Calculations on substitutional indium on the silver site (InAg) in Ag2Mg13 in P-1 (substitution level 1/6) with OFR2 (remark: doubtful: it includes the strain energy of another functional's geometry) yield a substitution energy of 0.19 eV.

With r²SCAN, we obtain for substitutional silicon on the germanium site (SiGe) in α-ThSi2-type lanthanum digermanide (substitution level 1/20) a substitution energy of 0.13 eV.

With PET-OMat-S (machine-learned potential), we obtain for substitutional tin on the magnesium site (SnMg) (site 2 of 3) in BaCa2Mg9 in C2/m (substitution level 1/27) a substitution energy of -0.70 eV.

Calculations on Si substituting for As in Sr5As3 in P63/mcm (1 in 12) with r²SCAN+D3(BJ)-ATM yield a substitution energy of 2.25 eV.

Calculations on Al substituting for Ga (site 2 of 2) in InGa3As2Sb2 in C2 (1 in 12) with SCAN+rVV10 (remark: doubtful: it includes the strain energy of another functional's geometry) yield a substitution energy of -0.29 eV.

Calculations on Si substituting for As in InAl2P2As in P63mc (1 in 8) with PBEsol yield a substitution energy of 1.29 eV.

With OFR2, we obtain for substitutional fluorine on the boron site (FB) in hexagonal titanium diboride (substitution level 1/16) (remark: doubtful: it includes the strain energy of another functional's geometry) a substitution energy of 3.46 eV.

With GAM, we obtain for substitutional iron on the cadmium site (FeCd) in chalcopyrite cadmium tin arsenide in I-42d (substitution level 1/8) (remark: doubtful: it includes the strain energy of another functional's geometry) a substitution energy of 1.32 eV.

Calculations on Pb substituting for Al in BaMgPdAl in R3m (1 in 8) with r²SCAN+SOC (remark: doubtful: it includes the strain energy of another functional's geometry) yield a substitution energy of -0.20 eV.

With r²SCAN, we obtain for Ge substituting for Ga in GaAl2BAs4 in R3m (1 in 4) (remark: doubtful) a substitution energy of 1.60 eV.

Calculations on substitutional gallium on the indium site (GaIn) in chalcopyrite silver indium selenide in I-42d (substitution level 1/10) with LAK (remark: doubtful: it includes the strain energy of another functional's geometry) yield a substitution energy of 0.12 eV.

With r²SCAN+SOC, we obtain for Al substituting for Si (site 1 of 2) in Nb3WSi2C6 in P3m1 (1 in 6) a substitution energy of -0.56 eV.

With PBEsol, we obtain for Zn substituting for Sc in AlB2-type ScB2 in P6/mmm (1 in 8) a substitution energy of 3.58 eV.

Calculations on Lu substituting for Hf in HfTiTe4 in P2/m (1 in 4) with optB88-vdW yield a substitution energy of -0.58 eV.

With r²SCAN, we obtain for As substituting for Ti in C15 TiCo2 in Fd-3m (1 in 8) a substitution energy of -1.27 eV.

Calculations on substitutional lithium on the copper site (LiCu) (next to 8 Al, 1 Cu and 5 Ir) in Al8Cu3Ir2Ni3 in P4mm (substitution level 1/6) with PET-MAD-S 1.6 (machine-learned potential) yield a substitution energy of -0.43 eV.

Calculations on substitutional silicon on the carbon site (SiC) in C2CrTi in P63/mmc (substitution level 1/16) with r²SCAN+rVV10 yield a substitution energy of 2.87 eV.

Calculations on substitutional germanium on the oxygen site (GeO) (site 3 of 4) in beta-strontium orthosilicate in P21/c (substitution level 1/16) with r²SCAN yield a substitution energy of 8.91 eV.

Calculations on substitutional silver on the bismuth site (AgBi) (6-fold site) in pilsenite (Bi4Te3) (substitution level 1/16) with SOGGA yield a substitution energy of 0.75 eV.

Calculations on substitutional chlorine on the tellurium site (ClTe) (site 1 of 3) in Ag2SnTe3 in Fdd2 (substitution level 1/12) with r²SCAN+D3(BJ) yield a substitution energy of -0.53 eV.

With r²SCAN, we obtain for substitutional silicon on the aluminum site (SiAl) in AlC2Ta in P3m1 (substitution level 1/9) a substitution energy of 0.48 eV.

With MACE-MPA-0 (machine-learned potential), we obtain for substitutional sulfur on the oxygen site (SO) (next to 2 B) in okayamalite (B2Ca2O7Si) (substitution level 1/28) a substitution energy of 6.28 eV.

With PBEsol, we obtain for substitutional hydrogen on the oxygen site (HO) (site 1 of 4) in O8Si3Zn2 in C2/m (substitution level 1/24) a substitution energy of 5.95 eV.

Calculations on Hg substituting for Al (next to 5 Al and 6 Cu) in η2-AlCu in C2/m (1 in 15) with SevenNet-l3i5 (machine-learned potential) yield a substitution energy of 0.71 eV.

Calculations on substitutional tungsten on the tantalum site (WTa) (next to 6 Al and 6 Ta) in AlTa2 in I41/amd (substitution level 1/16) with rev-vdW-DF2 (remark: doubtful: it includes the strain energy of another functional's geometry) yield a substitution energy of 0.66 eV.

With PBEsol, we obtain for substitutional silver on the magnesium site (AgMg) in Al2As4Ba2Mg in P-1 (substitution level 1/4) (remark: doubtful) a substitution energy of 1.59 eV.

With SevenNet-l3i5 (machine-learned potential), we obtain for substitutional silicon on the palladium site (SiPd) in L12 FePd3 in Pm-3m (substitution level 1/24) a substitution energy of -0.78 eV.

Calculations on substitutional yttrium on the strontium site (YSr) in BaMnO4Sr in I4mm (substitution level 1/4) with r²SCAN yield a substitution energy of -1.90 eV.

With r²SCAN+SOC, we obtain for substitutional tantalum on the zirconium site (TaZr) in CuPd2Zr in Pmmn (substitution level 1/8) (remark: doubtful: it includes the strain energy of another functional's geometry) a substitution energy of 1.16 eV.

With HSE06, we obtain for substitutional nitrogen on the oxygen site (NO) (site 5 of 5) in Li4O5Te in P-1 (substitution level 1/20) a substitution energy of 5.23 eV.

Calculations on substitutional silicon on the indium site (SiIn) (site 1 of 3) in As8B2Ga3In3 in Pm (substitution level 1/6) with r²SCAN (remark: doubtful) yield a substitution energy of 1.02 eV.

With HSE06, we obtain for substitutional arsenic on the bismuth site (AsBi) in BiIn2Pt9 in P4/mmm (substitution level 1/4) a substitution energy of 0.28 eV.